Calculated properties

PET-OMat-S (machine-learned potential) gives Hf2NiCu [Amm2] an E_f of -0.31 eV atom⁻¹.
PBE gives PbTiO3 [Amm2] an E_f of -2.30 eV atom⁻¹. In the lab, PbTiO3 (macedonite, P4mm) shows a formation enthalpy of -1198.7 kJ/mol, or -2.4847 eV/atom (298.15 K).
PBE predicts that NdFe4Ga8 [No. 139] has an E_f of -0.27 eV atom⁻¹.
MACE-MPA-0 (machine-learned potential) gives Pd6Ge2Si [No. 174] an E_f of -0.59 eV atom⁻¹.